Calculated properties

* gas-phase dissociative ionization e⁻ + MoCp(OMe) → MoCp⁺ + OCH3 + 2 e⁻: ωB97M-V//ωB97X-D3(BJ) (remark: not checked against measurements) thermodynamic threshold (T = 0 K) 10.59 eV
* the gas-phase dissociative ionization e⁻ + Mn(O2CH) → Mn + O2CH⁺ (rearranged) + 2 e⁻: CCSD(T)//ωB97X-D3(BJ) (remark: not checked against measurements) thermodynamic threshold (T = 0 K) 11.37 eV
* dissociative ionization of gas-phase SnCl₂(CO) by electron impact to give SnCl(CO)⁺ + Cl + 2e⁻: CCSD(T)//ωB97X-D3(BJ) (remark: not checked against measurements) thermodynamic threshold (T = 0 K) 10.76 eV
* gas-phase DEA reaction AsO₂ + e⁻ → AsO + O⁻: ωB97M-V//ωB97X-D3(BJ) (remark: not checked against measurements) thermodynamic threshold (T = 0 K) 2.04 eV
* gas-phase dissociative ionization e⁻ + BH2Me → BHMe + H⁺ + 2 e⁻: ωB97M-V//ωB97X-D3(BJ) (remark: not checked against measurements) thermodynamic threshold (T = 0 K) 17.92 eV
* the gas-phase ion-pair formation e⁻ + Zr(SiCl3)Cl3 → Zr(SiCl3)Cl2⁺ (rearranged) + Cl⁻ + e⁻: PBE0-D3(BJ)//ωB97X-D3(BJ) (remark: not checked against measurements) thermodynamic threshold (T = 0 K) 7.93 eV
* the gas-phase dissociative ionization e⁻ + SiCl2(PMe3) → SiCl(PMe3) + Cl⁺ + 2 e⁻: B2GP-PLYP-D3(BJ)//ωB97X-D3(BJ) (remark: not checked against measurements) thermodynamic threshold (T = 0 K) 17.08 eV
* gas-phase ion-pair dissociation e⁻ + ZrCl₃(OSiH₃) → ZrCl₂(OSiH₃)⁺ + Cl⁻ + e⁻: ωB97M-V//ωB97X-D3(BJ) (remark: not checked against measurements) thermodynamic threshold (T = 0 K) 8.69 eV
* the gas-phase dissociative electron attachment e⁻ + InCl2Br → InCl2⁻ + Br: ωB97M-V//ωB97X-D3(BJ) (remark: not checked against measurements) thermodynamic threshold (T = 0 K) -0.18 eV
* electron-attachment-induced PH₃ loss from gas-phase HfF₄(PH₃) giving HfF₄⁻: PBE0-D3(BJ)//ωB97X-D3(BJ) (remark: not checked against measurements) thermodynamic threshold (T = 0 K) 0.00 eV
* gas-phase dissociative ionization e⁻ + Rh(OMe) → Rh⁺ + OCH3 + 2 e⁻: ωB97M-V//ωB97X-D3(BJ) (remark: not checked against measurements; an atom's spin-orbit lowering may be too small) thermodynamic threshold (T = 0 K) 9.78 eV
* gas-phase negative ion formation via e⁻ + SbHF₂ → SbF₂⁻ + H: r2SCAN-D4//ωB97X-D3(BJ) (remark: not checked against measurements) thermodynamic threshold (T = 0 K) 1.36 eV
* the gas-phase ion-pair formation e⁻ + HfOCl → HfCl⁺ + O⁻ + e⁻: ωB97M-V//ωB97X-D3(BJ) (remark: not checked against measurements; spin-contaminated) thermodynamic threshold (T = 0 K) 12.82 eV
* Ga⁺ + SiH₃O⁻ ion-pair channel in electron collisions with gas-phase Ga(OSiH₃): ωB97M-V//ωB97X-D3(BJ) (remark: not checked against measurements) thermodynamic threshold (T = 0 K) 7.73 eV
* gas-phase DEA reaction GeH₂(NH₂) + e⁻ → GeH(NH₂) + H⁻: r2SCAN-D4//ωB97X-D3(BJ) (remark: not checked against measurements) thermodynamic threshold (T = 0 K) 1.15 eV
* gas-phase DEA reaction TiF₄(OH₂) + e⁻ → TiF₃(OH₂) + F⁻: B2GP-PLYP-D3(BJ)//ωB97X-D3(BJ) (remark: not checked against measurements) thermodynamic threshold (T = 0 K) 2.09 eV